When the gas-phase dissociative ionization e⁻ + InMe2(NHtBu) → InMe2⁺ + NHtBu + 2 e⁻ is calculated with B2GP-PLYP-D3(BJ)//ωB97X-D3(BJ) (remark: not checked against measurements), the 0 K thermochemical threshold energy is 8.83 eV.

When the ionizing collision of an electron with a free POF molecule producing PO + F⁺ + 2e is calculated with PBE0-D3(BJ)//ωB97X-D3(BJ) (remark: not checked against measurements), the 0 K thermochemical threshold energy is 22.91 eV.

We ran r2SCAN-D4//ωB97X-D3(BJ) on the gas-phase dissociative electron attachment e⁻ + SiH3(iPr) → SiH3 + iPr⁻ (remark: not checked against measurements) and found that its 0 K thermochemical threshold energy is 3.47 eV.

When dissociative electron attachment to gas-phase TaFCl2 yielding TaFCl⁻ + Cl is calculated with PBE0-D3(BJ)//ωB97X-D3(BJ) (remark: not checked against measurements; a ground state's spin is unsure), the 0 K thermochemical threshold energy is 3.52 eV.

We ran CCSD(T)//ωB97X-D3(BJ) on the gas-phase dissociative electron attachment e⁻ + ZnMe(GeH3) → ZnMe⁻ + GeH3 (remark: not checked against measurements) and found that its 0 K thermochemical threshold energy is 2.12 eV.

When the gas-phase dissociative electron attachment e⁻ + AuMe → Au + CH3⁻ is calculated with ωB97M-V//ωB97X-D3(BJ) (remark: not checked against measurements), the 0 K thermochemical threshold energy is 2.46 eV.

When dissociative electron ionisation of isolated Mo(CO)3(NH3) (products: Mo(CO)3, NH3⁺, 2 e⁻) is calculated with ωB97M-V//ωB97X-D3(BJ) (remark: not checked against measurements), the 0 K thermochemical threshold energy is 11.36 eV.

We ran r2SCAN-D4//ωB97X-D3(BJ) on the gas-phase electron-impact dissociative ionization e + SnCl3(OAc) → SnCl3⁺ + OAc + 2e (remark: not checked against measurements) and found that its 0 K thermochemical threshold energy is 12.03 eV.

When the gas-phase dissociative electron attachment e⁻ + Ni(CO)(CNMe) → Ni(CO)⁻ + CNMe (CNMe: methyl isocyanide) is calculated with PBE0-D3(BJ)//ωB97X-D3(BJ) (remark: not checked against measurements), the 0 K thermochemical threshold energy is 1.50 eV.

When the gas-phase ion-pair formation e⁻ + SiO(OH) → Si(OH)⁺ + O⁻ + e⁻ is calculated with B2GP-PLYP-D3(BJ)//ωB97X-D3(BJ) (remark: not checked against measurements), the 0 K thermochemical threshold energy is 10.90 eV.

We ran PBE0-D3(BJ)//ωB97X-D3(BJ) on dissociative electron attachment to gas-phase TaS2 yielding S⁻ and TaS (remark: not checked against measurements; a ground state's spin is unsure) and found that its 0 K thermochemical threshold energy is 3.37 eV.

When the gas-phase dissociative ionization e⁻ + SiCl2(NHMe2) → SiCl(NHMe2)⁺ + Cl + 2 e⁻ is calculated with r2SCAN-D4//ωB97X-D3(BJ) (remark: not checked against measurements), the 0 K thermochemical threshold energy is 10.46 eV.